Q: What does r²SCAN with semicore states give for an O atom (bonded to 2 Ga and 1 Zn at 1.83 to 1.97 Å) in amorphous phase of InGaZnO$_4$ (3 K/ps quench) (defect-free, quenched sample 8) (remark: such values missed their lab check; a learned potential made the glass)?
A: The quadrupole coupling C_Q of ¹⁷O is 4.48 MHz.